Computed values

| compound | space group | method | result |
|---|---|---|---|
| RuSrF6 | P-1 | r2SCAN shifted to the HSE06 gap | refractive index at long wavelengths 1.67; electronic permittivity 2.78; refractive index at 589 nm 1.70; birefringence at long wavelengths 0.074; birefringence at 589 nm 0.078; onset of direct absorption at 1 per μm 2.58 eV |
| Al5Fe6 | C2/m | r²SCAN | shear modulus 77.0 GPa; Young's modulus 195 GPa; Poisson ratio 0.27; density 5.44 g/cm³; hydrostatic bulk modulus 138 GPa; universal anisotropy index 0.12 |
| Sn2NiCa | P2_1/m | r²SCAN | volume 23 Å³/atom |
| Y6Ge2BiSe3 | C2/m | r2SCAN+rVV10 | band centre from the Fermi level (filled shells, Bi 6s) -11.33 eV; electrons per atom (filled shells, Bi 6p) 3.8; band centre from the Fermi level (filled shells, Bi 6p) -2.63 eV; electrons per atom (filled shells, Se 4p) 4.7; band centre from the Fermi level (filled shells, Se 4p) -4.56 eV |
| InPdRbCl6 | P312 | r2SCAN+rVV10 | net magnetic moment 0.0 μB/atom |
| Zn2LaCa2 | P4/mbm | r²SCAN | states at the Fermi level per eV per atom of its element (Ca 3d) 0.53; states at the Fermi level per eV per atom of its element (La 5d) 1.24; states at the Fermi level per eV per atom of its element (La 4f) 0.16; states at the Fermi level per eV per atom of its element (Zn 3d) 0.007 |
| NiCa2H4 | C2/c | r2SCAN shifted to the HSE06 gap | computed onset above band gap 0.09 eV; onset of direct absorption at 10 per μm 2.55 eV; direct absorption at 589 nm 0.00 per μm; efficiency of an ideal solar cell 0.5 μm thick by direct absorption 16.9 % |
| Zr3CP | Cmcm | r²SCAN | permittivity at 633 nm (ε1) 2.1; permittivity at 633 nm (ε2) 19 |
| AcLaLi2Si2 | P-3m1 | r²SCAN | computed band gap with spin-orbit coupling 0.00 eV |
| Y6SbP3S2 | C2/m | r²SCAN | computed band gap with spin-orbit coupling 0.00 eV |
| full-Heusler VRu2Ge | - | r²SCAN | unscreened plasma energy of free electrons 2.50 eV; lowest plasmon 20.49 eV; sunlight absorbed by an opaque piece 47 %; daylight through a 10 nm film 11 %; mean interband ε2 from 800 to 2500 nm 11 |
| RhMgLaGe2 | I-4m2 | r²SCAN | electrons per atom (filled shells, Ge 4s) 1.4; band centre from the Fermi level (filled shells, Ge 4s) -8.76 eV; electrons per atom (filled shells, Ge 4p) 3.2; band centre from the Fermi level (filled shells, Ge 4p) -2.72 eV |